PET-OMat-S (machine-learned potential) gives CuCd2GaTe3S (space group Cm) an average volume per atom of 29.4 Å3/atom.
r²SCAN gives a neutral Sc vacancy in Sc6Ga2O (space group Fm-3m) (36-atom cell, from the pure elements) a formation energy of 0.92 eV.
r²SCAN gives Co4PtNi2 (space group R3m) an average volume per atom of 11.6 Å3/atom.
GGA-PBEsol predicts that FeRh$_2$In (space group Fm-3m, #225) has a magnetic moment of 1.06 μB per atom.
r²SCAN+D3(BJ) predicts that a Re dopant on a Si site (ReSi) in orthorhombic beryllium silicon nitride (space group Pna2$_1$, #33) (1/8 substitution) has a M$_{tot}$ per cell of 1 μB and a largest atomic spin magnetic moment of 0.482 μB.
HSE gives a Cl dopant on a S site (ClS) (next to 2 Cu) in CsCuBi$_2$S$_4$ (space group Cmcm, #63) (x_Cl = 6.25%) a theoretical widest band gap in the vicinity of the Fermi level of 1.375 eV and a theoretical occupied-unoccupied gap of 0.000 eV.
GGA-PBEsol predicts that a thin (110)-oriented layer of ErZn (thickness ~7 Å, La replacing the outermost Er atoms) has a theoretical band gap E$_g$ of 0.00 eV.
GGA-PBEsol gives neutral O at an interstitial site ($\mathrm{O_{i}}$) in Au$_3$Ag$_3$Al$_2$ (space group P-62m, #189) (24-atom simulation cell) a D(E) averaged from about 0.4 eV below to about 0.4 eV above E$_F$ of 0.206 states/eV per atom.
rev-vdW-DF2 gives a neutral S vacancy defect (VS) (6-fold site) in Cs$_2$BaSn$_2$S$_4$ (space group C2/m, #12) (27-atom simulation cell) (remark: doubtful) a theoretical widest band gap in the vicinity of the Fermi level of 0.633 eV.
HSE predicts that the (001) surface of BiAlO3 (space group Pcca) (9.8 Å film) has an electron affinity χ of 2.99 eV.
GGA-PBEsol gives a (101)-oriented Ti$_4$CrGe$_3$ surface (space group I4/mcm, #140) (slab thickness = 8.8 Å) a surface energy per unit area of 2.11 J/m2.
HSE gives the (110) surface of Sc5RhGa4 (space group P4/mmm) (4.7 Å film) an electron work function of 3.71 eV.
GGA-PBEsol predicts that a neutral La vacancy defect (VLa) in La$_3$Pd$_2$Ag (space group R-3c, #167) (24-atom simulation cell) has a D(E) averaged from about 0.4 eV below to about 0.4 eV above E$_F$ of 0.867 states/eV per atom.
r²SCAN gives Fe$_5$Al$_3$ (space group Im-3m, #229) a D(E) averaged from about 0.4 eV below to about 0.4 eV above E$_F$ of 0.775 states/eV per atom, a DOS spin polarization near E$_F$ of -53.75 % and a largest atomic spin magnetic moment of 2.766 μB.
r²SCAN predicts that V$_3$Ru$_2$Ga$_2$ (space group R-3m, #166) has a ΔH$_f$ of -0.43 eV/atom.
MACE-MPA-0 (machine-learned potential) predicts that RhCu$_5$ (space group R32, #155) has a softest optical mode frequency at q = 0 (negative if unstable) of 100.9 cm^-1.